Computed values

Calculations on Rb₃Te₂Se [P3] with DFT (r2SCAN) yield an E_form of -1.0 eV atom⁻¹.
Calculations on Fe₃PtPdNi₃ [P4mm] with PBEsol+DMFT yield a largest local d moment surviving at long times in the paramagnet of 2.643 μ_B and a largest instantaneous d-electron local moment of 2.831 μ_B.
With hybrid DFT (HSE06), we obtain for the (010) surface of Ca3Ir2Ge4 [C2/m] (8.6 Å film) a calculated Eg of 0.0 eV.
With DFT (PBEsol), we obtain for the (110) surface of TiTa₂Ru₄Al [P4/mmm] (10.9 Å film) a surface formation energy of 2.5 J/m^2.
With DFT (PBEsol), we obtain for a neutral Zn vacancy (V_Zn) in YZr₂Zn [P4mm] (32-atom cell, from the pure elements) an E_form of 1.3 eV.
Calculations on Mo₄Te₅S₃ [Cm] with rev-vdW-DF2 yield a volume of 23 Å3/atom.
With DFT (LDA), we obtain for a neutral Cu-on-S antisite defect (Cu_S) in CuHgSI [Pna2₁] (32-atom cell) (remark: doubtful) a M_tot per cell of 0.000 μ_B and a largest atomic spin magnetic moment of 0.000 μ_B.
With DFT (r2SCAN), we obtain for the (0001) surface of Fe₃Ni [R3̄m] (4.0 Å film) a ⟨dNN⟩ of 2.323 Å, a z_max − z_min of the slab's atomic positions of 3.191 Å and a minimum interatomic distance of 2.282 Å.